| compound | symmetry | system | theory | remark | ω$_{max}$(Γ) [1/cm] |
|---|---|---|---|---|---|
| ordered CaPb$_2$Se$_{1.5}$S$_{1.5}$ | P2/m | - | SevenNet-l3i5 (machine-learned potential) | without LO-TO splitting | 222 |
| C$_{10}$H$_8$Br$_2$Cl$_2$N$_2$Pd | P$\bar{1}$ | at 0.5 GPa | r2SCAN+D3(BJ) | without LO-TO splitting | 3222 |
| TiV4W | F-43m | - | PET-OMat-S (machine-learned potential) | without LO-TO splitting | 375 |
| CuPd$_5$Cd$_2$ | I4/mmm | - | SevenNet-l3i5 (machine-learned potential) | without LO-TO splitting | 198 |
| YInTeSe | R3m | - | SevenNet-0 (machine-learned potential) | without LO-TO splitting | 158 |
| SrCa3Mg4 | P4/mmm | - | HSE06 hybrid DFT | without LO-TO splitting | 194 |
| MoRu5CoAl5 | I-4m2 | - | PET-OMat-S (machine-learned potential) | without LO-TO splitting | 371 |
| C2H6Zn | P21/c | at 6 GPa | PET-OMat-S+D3(BJ) (machine-learned potential) | without LO-TO splitting | 3117 |
| ordered In$_2$SSe$_{0.5}$Te$_{1.5}$ | Imm2 | - | MACE-MPA-0 (machine-learned potential) | without LO-TO splitting | 206 |
| Al$_7$P$_6$Sb | Cm | - | PET-OMAD-S (machine-learned potential) | without LO-TO splitting | 447 |
| Cr4Sn | I4/m | - | DFT (PBEsol) | without LO-TO splitting | 334 |
| CaZnSn$_4$ | Immm | - | PET-OMat-S (machine-learned potential) | without LO-TO splitting | 151 |
| ordered BiSb$_2$O$_4$Br$_{0.5}$Cl$_{0.5}$ | I4/mmm | - | DFT (PBEsol) | without LO-TO splitting | 514 |
| FePdSb | P4/nmm | - | PET-OMat-S (machine-learned potential) | without LO-TO splitting | 229 |
| CoCu4Al2 | R-3m | - | SevenNet-0 (machine-learned potential) | without LO-TO splitting | 407 |
| La$_2$Cr$_2$CSi$_2$ | I4/mmm | - | PET-OMat-S (machine-learned potential) | without LO-TO splitting | 547 |
| RuGe$_2$ | Cmce | - | PET-OMat-S (machine-learned potential) | without LO-TO splitting | 251 |
| ordered Ba$_{0.5}$Sr$_{0.5}$In$_2$O$_4$ | P$\bar{3}$1m | - | SG4 | without LO-TO splitting | 768 |
| MgNb$_2$C | R3m | - | DFT (PBEsol) | without LO-TO splitting | 655 |
| RbVS2O8 | C2/m | - | PET-OMat-S (machine-learned potential) | without LO-TO splitting | 1206 |
| LiScTiCoCu$_2$Al$_3$ | Pm | - | PET-OMat-S (machine-learned potential) | without LO-TO splitting | 388 |
| C$_{28}$H$_{22}$O$_2$S$_4$ | P2$_1$/c | at 2 GPa | rVV10 | without LO-TO splitting | 3176 |
| Rb2NbBr2I4 | I4/mmm | - | SevenNet-0 (machine-learned potential) | without LO-TO splitting | 225 |
| CaCdO8Ti4 | No. 38 | - | MACE-MPA-0 (machine-learned potential) | without LO-TO splitting | 619 |
| Li$_2$MnAlO$_4$ | Pmn2$_1$ | - | PET-OMat-S (machine-learned potential) | without LO-TO splitting | 741 |
| β-GeS$_2$ | P2$_1$/c | - | rVV10 | without LO-TO splitting | 423 |
| ordered Sn$_{0.3}$Ge$_{0.7}$ | I$\bar{4}$m2 | - | PET-OMat-S (machine-learned potential) | without LO-TO splitting | 257 |
| Fe5MnPt6 | Immm | - | SevenNet-l3i5 (machine-learned potential) | not the ground state; without LO-TO splitting | 248 |
| ordered Mg$_{0.5}$Cd$_{0.5}$S$_{0.5}$Se$_{0.25}$Te$_{0.25}$ | Amm2 | - | PET-OMat-S (machine-learned potential) | without LO-TO splitting | 330 |
| Pt$_7$Ni | Fm$\bar{3}$m | - | HSE06 hybrid DFT | doubtful; without LO-TO splitting | 207 |
| Co2Cu4Al9 | P-3m1 | - | SevenNet-0 (machine-learned potential) | without LO-TO splitting | 331 |
| Co2Sn3Pb | Pn-3m | - | DFT (PBEsol) | without LO-TO splitting | 188 |